DFT results

Task: estimate the DFT (PBEsol) result for the (001) surface of orthorhombic iron monoboride (FeB) (No. 62) (7.9 Å slab).
Answer: mean distance to the closest neighbouring atom 1.905 Å, film thickness (nucleus to nucleus) 6.919 Å and min. internuclear distance 1.680 Å

Task: estimate the DFT (r2SCAN) result for the (100) surface of Hf2Zr2VN5 (C2/m) (13.7 Å film).
Answer: mean distance to the closest neighbouring atom 2.153 Å, film thickness (nucleus to nucleus) 12.54 Å and min. internuclear distance 1.998 Å

Task: estimate the DFT (PBEsol) result for the (001) surface of orthorhombic Cl1 O4 P1 U1 (No. 63) (3.5 Å slab).
Answer: mean distance to the closest neighbouring atom 1.839 Å, film thickness (nucleus to nucleus) 2.358 Å and min. internuclear distance 1.561 Å

Q: What does DFT (r2SCAN) give for the (010) surface of monoclinic As1 P5 Y6 (No. 12) (6.0 Å slab)?
A: The mean distance to the closest neighbouring atom is 2.800 Å, the film thickness (nucleus to nucleus) is 4.114 Å and the min. internuclear distance is 2.743 Å.

Task: estimate the DFT (r2SCAN) result for the (110) surface of tetragonal Ag8 Au1 (No. 139) (18.2 Å slab).
Answer: mean distance to the closest neighbouring atom 2.884 Å, film thickness (nucleus to nucleus) 16.35 Å and min. internuclear distance 2.869 Å

Task: estimate the DFT (r2SCAN) result for the (100) surface of tetragonal Al1 Ca1 Zn3 (No. 107) (8.3 Å slab).
Answer: mean distance to the closest neighbouring atom 2.639 Å, film thickness (nucleus to nucleus) 6.866 Å and min. internuclear distance 2.478 Å

Task: estimate the DFT (PBEsol) result for the (001) surface of monoclinic Ag1 Ba1 Sb1 Se3 (No. 11) (9.0 Å slab).
Answer: mean distance to the closest neighbouring atom 2.765 Å, film thickness (nucleus to nucleus) 6.747 Å and min. internuclear distance 2.577 Å

Q: What does DFT (r2SCAN) give for the (010) surface of orthorhombic C3 Si2 W1 (No. 44) (9.6 Å slab)?
A: The mean distance to the closest neighbouring atom is 1.843 Å, the film thickness (nucleus to nucleus) is 8.151 Å and the min. internuclear distance is 1.758 Å.

Task: estimate the DFT (r2SCAN) result for the (11-20) surface of hexagonal lead telluride (PbTe) (No. 194) (11.2 Å slab).
Answer: mean distance to the closest neighbouring atom 3.161 Å, film thickness (nucleus to nucleus) 8.961 Å and min. internuclear distance 3.094 Å

Q: What does hybrid DFT (HSE06) give for the (110) surface of tetragonal Ge1 In2 Te1 (No. 122) (4.5 Å slab)?
A: The mean distance to the closest neighbouring atom is 2.684 Å, the film thickness (nucleus to nucleus) is 3.285 Å and the min. internuclear distance is 2.638 Å.

Q: What does DFT (PBEsol) give for the (110) surface of tetragonal Co2 Fe3 Ni3 (No. 99) (3.4 Å slab)?
A: The mean distance to the closest neighbouring atom is 2.361 Å, the film thickness (nucleus to nucleus) is 1.865 Å and the min. internuclear distance is 2.288 Å.

Q: What does DFT (r2SCAN) give for the (11-20) surface of rhombohedral Cd1 Pb3 Te4 (No. 166) (11.2 Å slab)?
A: The mean distance to the closest neighbouring atom is 2.979 Å, the film thickness (nucleus to nucleus) is 9.335 Å and the min. internuclear distance is 2.769 Å.

Q: What does DFT (PBEsol) give for the (10-10) surface of trigonal Ba2 Mn1 Se6 Ti1 (No. 164) (12.0 Å slab) (remark: not the ground state)?
A: The mean distance to the closest neighbouring atom is 2.613 Å, the film thickness (nucleus to nucleus) is 10.10 Å and the min. internuclear distance is 2.436 Å.

Q: What does DFT (r2SCAN) give for the (100) surface of tetragonal Ge2 O1 Sc4 (No. 139) (10.3 Å slab)?
A: The mean distance to the closest neighbouring atom is 2.422 Å, the film thickness (nucleus to nucleus) is 8.674 Å and the min. internuclear distance is 2.075 Å.

Q: What does DFT (r2SCAN) give for the (101) surface of tetragonal Ag4 Cu1 (No. 87) (10.0 Å slab)?
A: The mean distance to the closest neighbouring atom is 2.739 Å, the film thickness (nucleus to nucleus) is 9.184 Å and the min. internuclear distance is 2.694 Å.

Task: estimate the DFT (r2SCAN) result for the (10-10) surface of hexagonal Ni2 Si1 Zr1 (No. 194) (6.8 Å slab).
Answer: mean distance to the closest neighbouring atom 2.395 Å, film thickness (nucleus to nucleus) 5.407 Å and min. internuclear distance 2.311 Å